{"compound": "ilmenite-type TiZnO₃", "space_group": "R-3, No. 148", "system": "start: r²SCAN", "method": "G₀W₀@r2SCAN", "minimum direct G0W0 band gap (r2SCAN starting point) [eV]": 5.14, "direct QP gap minus fundamental QP gap (G_0W_0 from r2SCAN) [eV]": 0.02, "experiment": "band gap 3.1 eV"}
{"compound": "Ta₄Li₂O₁₁", "space_group": "R-3c, No. 167", "system": "start: r²SCAN", "method": "G₀W₀@r2SCAN", "minimum direct G0W0 band gap (r2SCAN starting point) [eV]": 5.59, "direct QP gap minus fundamental QP gap (G_0W_0 from r2SCAN) [eV]": 0.15}
{"compound": "WTl₆O₁₂", "space_group": "R-3, No. 148", "system": "start: r²SCAN", "method": "G₀W₀@r2SCAN", "minimum direct G0W0 band gap (r2SCAN starting point) [eV]": 1.27, "direct QP gap minus fundamental QP gap (G_0W_0 from r2SCAN) [eV]": 0.00}
{"compound": "Mg₅Te₄S", "space_group": "I-4m2, No. 119", "system": "start: r²SCAN", "method": "G₀W₀@r2SCAN", "minimum direct G0W0 band gap (r2SCAN starting point) [eV]": 3.96, "direct QP gap minus fundamental QP gap (G_0W_0 from r2SCAN) [eV]": 0.00}
{"compound": "Hg₃SbBr₂Cl", "space_group": "Pm, No. 6", "system": "start: r²SCAN", "method": "G₀W₀@r2SCAN", "minimum direct G0W0 band gap (r2SCAN starting point) [eV]": 1.29, "direct QP gap minus fundamental QP gap (G_0W_0 from r2SCAN) [eV]": 0.00}
{"compound": "NaNdO2", "space_group": "I41/amd", "system": "start: r²SCAN", "method": "G₀W₀@r2SCAN", "remark": "4f levels left out", "minimum direct G0W0 band gap (r2SCAN starting point) [eV]": 5.65, "direct QP gap minus fundamental QP gap (G_0W_0 from r2SCAN) [eV]": 0.04}
{"compound": "AlAcO₃", "space_group": "Pm-3m, No. 221", "system": "start: r²SCAN", "method": "G₀W₀@r2SCAN", "minimum direct G0W0 band gap (r2SCAN starting point) [eV]": 6.24, "direct QP gap minus fundamental QP gap (G_0W_0 from r2SCAN) [eV]": 0.00}
{"compound": "tetragonal MoSrO₄", "system": "start: r²SCAN", "method": "G₀W₀@r2SCAN", "minimum direct G0W0 band gap (r2SCAN starting point) [eV]": 6.23, "direct QP gap minus fundamental QP gap (G_0W_0 from r2SCAN) [eV]": 0.00}
{"compound": "Bi₂CaTe₄", "space_group": "R-3m, No. 166", "system": "start: r²SCAN", "method": "G₀W₀@r2SCAN", "minimum direct G0W0 band gap (r2SCAN starting point) [eV]": 1.36, "direct QP gap minus fundamental QP gap (G_0W_0 from r2SCAN) [eV]": 0.00}
{"compound": "BaTe₃", "space_group": "P-42₁m, No. 113", "system": "start: r²SCAN", "method": "G₀W₀@r2SCAN", "minimum direct G0W0 band gap (r2SCAN starting point) [eV]": 1.80, "direct QP gap minus fundamental QP gap (G_0W_0 from r2SCAN) [eV]": 0.05}
{"compound": "TlKO₂", "space_group": "P6₃/mmc, No. 194", "method": "G₀W₀@r2SCAN", "minimum direct G0W0 band gap (r2SCAN starting point) [eV]": 2.22, "direct QP gap minus fundamental QP gap (G_0W_0 from r2SCAN) [eV]": 0.00}
{"compound": "Ba5Mo2N7", "space_group": "P-1", "system": "start: r²SCAN", "method": "G₀W₀@r2SCAN", "minimum direct G0W0 band gap (r2SCAN starting point) [eV]": 1.81, "direct QP gap minus fundamental QP gap (G_0W_0 from r2SCAN) [eV]": 0.03}